Calculated properties

crystal; space group; method; remark; magnetic moment [Bohr magnetons per atom]
AgNi₃O₄; Cmmm, No. 65; r2SCAN+U; -; 0.00
Ba5Ni5Bi; P-6m2; r²SCAN; -; 0.14
Rh₄CuAl₃; I4/mmm, No. 139; r²SCAN; -; 0.00
fcc NbH₂; -; r²SCAN; -; 0.00
ThRhBi; F4̄3m, No. 216; GGA-PBE; -; 0.00
RhCu₂; P4/nmm, No. 129; r²SCAN; -; 0.00
V6GaSn; Pmna; GGA-PBE; -; 0.00
LiGdMg₄Cu₂; Immm, No. 71; r²SCAN; the magnetic order is undecided; 0.00